Computed values

When the (210) surface of Hf2AlSi2 (space group P4/mbm) is calculated with r2SCAN, the vacuum work function is 4.28 eV.
We ran r2SCAN on the (11-22) surface of Hf6ZrTi (space group P-6m2) and found that its vacuum work function is 3.41 eV.
When the UAl₂Ge(113) surface (space group P4/mmm, #123) is calculated with r2SCAN, the vacuum work function is 3.32 eV.
We ran r²SCAN+rVV10 on the Na₂Th₃Te₆(001) surface (space group C2/m, #12) and found that its vacuum work function is 2.35 eV.
When the (011) surface of NaIrO3 (space group Cmcm) is calculated with r²SCAN+rVV10, the vacuum work function is 5.55 eV.
We ran r2SCAN on the Mn₄FeGe₃(0001) surface (space group P3̄1m, #162) and found that its vacuum work function is 4.14 eV.
When the Sc₂Au₂Tl(310) surface (space group P4/mbm, #127) is calculated with r²SCAN+rVV10, the vacuum work function is 4.14 eV.
We ran r2SCAN on the (001) face of β-V₂O(PO₄) (space group I4₁/amd, #141) and found that its vacuum work function is 3.73 eV.
We ran r2SCAN on the (110) surface of Ag7Cd (space group Fm-3m) and found that its vacuum work function is 4.17 eV.
When the YPd₄Si₂(201) surface (space group P4₂/mnm, #136) is calculated with r2SCAN, the vacuum work function is 4.17 eV.
We ran r2SCAN on the Zr₄PdGa(111) surface (space group I422, #97) and found that its vacuum work function is 3.85 eV.
When the Tb₂MgGe₂(310) surface (space group P4/mbm, #127) is calculated with PBEsol, the vacuum work function is 3.66 eV.
We ran r2SCAN on the Nd₄SmN₄(312̄) surface (space group C2/m, #12) and found that its vacuum work function is 2.57 eV.
We ran r2SCAN on the (010) surface of Mo2BC (space group Cmcm) and found that its vacuum work function is 4.11 eV.
When the ScNi₆Ge₄(011̄2) surface (space group R3̄m, #166) is calculated with r2SCAN, the vacuum work function is 4.31 eV.
When the CaPd₄Sn₂(201) surface (space group P4₂/mnm, #136) is calculated with r2SCAN, the vacuum work function is 4.01 eV.
When the SrAg(0001) surface (space group P6₃/mmc, #194) is calculated with r²SCAN+rVV10, the vacuum work function is 2.68 eV.
We ran r2SCAN on the (311) surface of MgCu2-type SrAl2 (space group Fd-3m) and found that its vacuum work function is 3.04 eV.
When the Fe₂Si(0001) surface (space group P3̄m1, #164) is calculated with r2SCAN, the vacuum work function is 4.11 eV.
We ran r²SCAN+rVV10 on the (11-20) surface of 1T-GeTe2 (space group P-3m1) and found that its vacuum work function is 4.89 eV.
We ran RPBE on the Pd₃S₂(101̄1) surface (space group R32, #155) and found that its vacuum work function is 4.72 eV.
We ran r²SCAN+rVV10 on the YNiBN(110) surface (space group P4/nmm, #129) (non-spin-polarized) and found that its vacuum work function is 3.18 eV.
When the Zr₄Zn₃(112̄1) surface (space group P6/mmm, #191) is calculated with r2SCAN, the vacuum work function is 3.66 eV.
We ran r²SCAN+rVV10 on the NbV₃C₂(211) surface (space group Imma, #74) and found that its vacuum work function is 3.54 eV.